Calculated properties

We ran r2SCAN on FeRh2Pt [P4/mmm, No. 123] and found that its first-neighbor distance r(Fe–Rh) is 2.69 Å and its first-neighbor distance r(Rh–Pt) is 2.69 Å.

We ran r²SCAN+rVV10 on Sr2GeS4 [Pnma, No. 62] and found that its first-neighbor distance r(Ge–S) is 2.18 Å and its first-neighbor distance r(Sr–S) is 2.86 Å.

We ran r2SCAN on ScPtGaSi [C2/m] and found that its distance between nearest silicon atoms is 2.42 Å, its first-neighbor distance r(Pt–Si) is 2.49 Å, its distance between nearest gallium atoms is 2.57 Å and its first-neighbor distance r(Sc–Pt) is 2.77 Å.

We ran r2SCAN on Sr2CaLa [P4mm, No. 99] and found that its first-neighbor distance r(Ca–La) is 3.81 Å and its distance between nearest strontium atoms is 3.99 Å.

When C7H17NO7S [P-1, No. 2] is calculated with r²SCAN+rVV10, the first-neighbor distance r(H–O) is 0.98 Å, the first-neighbor distance r(H–N) is 1.04 Å, the first-neighbor distance r(C–H) is 1.09 Å, the first-neighbor distance r(O–S) is 1.45 Å and the first-neighbor distance r(C–N) is 1.49 Å.

When Mn2FeAuN [P4/mmm, No. 123] is calculated with r2SCAN, the first-neighbor distance r(Fe–N) is 1.90 Å, the first-neighbor distance r(Mn–N) is 2.03 Å and the first-neighbor distance r(Mn–Au) is 2.78 Å.

We ran r2SCAN on Hf3VRu4 [P4/mmm, No. 123] and found that its first-neighbor distance r(V–Ru) is 2.68 Å and its first-neighbor distance r(Hf–Ru) is 2.76 Å.

We ran r2SCAN on V6Ga5 [P63/mmc] and found that its distance between nearest gallium atoms is 2.55 Å, its distance between nearest vanadium atoms is 2.55 Å and its first-neighbor distance r(V–Ga) is 2.56 Å.

When Ho2RhIn8 [P4/mmm, No. 123] is calculated with r2SCAN, the first-neighbor distance r(Rh–In) is 2.74 Å, the distance between nearest indium atoms is 2.97 Å and the first-neighbor distance r(Ho–In) is 3.21 Å.

When HfNiPdAl [P6_3mc, No. 186] is calculated with r2SCAN, the first-neighbor distance r(Ni–Al) is 2.47 Å, the first-neighbor distance r(Pd–Al) is 2.54 Å and the first-neighbor distance r(Hf–Pd) is 2.76 Å.

We ran r2SCAN on CaMgPt2Ge2 [P-3m1, No. 164] and found that its first-neighbor distance r(Pt–Ge) is 2.49 Å, its first-neighbor distance r(Mg–Pt) is 2.84 Å and its first-neighbor distance r(Ca–Ge) is 3.22 Å.

We ran r2SCAN on CaCu2(P2O7)2 [P-1, No. 2] and found that its first-neighbor distance r(P–O) is 1.48 Å, its first-neighbor distance r(Cu–O) is 1.82 Å and its first-neighbor distance r(Ca–O) is 2.25 Å.